Computed values

DFT (r2SCAN) run on amorphous InGaZnO4 of low density (5.53 g/cm³), Ga atom (bonded to 4 O; 3.05 Å from the defect) at an O vacancy holding one H (charge -1; as H on metal; the missing O was bonded to 1 Ga and 2 Zn; nearest metals Ga at 1.8 Å, Zn at 2.1 Å, Zn at 2.6 Å, In at 2.9 Å and Ga at 3.1 Å) (remark: such values missed their lab check; a learned potential made the glass; the structure isn't a minimum in HSE06; it may ionize in a larger cell; metals trap two of the electrons, and in HSE06 such forms are almost never as stable as charge +1; includes a lasting rearrangement of the glass) finished: quadrupole coupling C_Q of ⁷¹Ga = -12.6 MHz, field-gradient asymmetry η = 0.60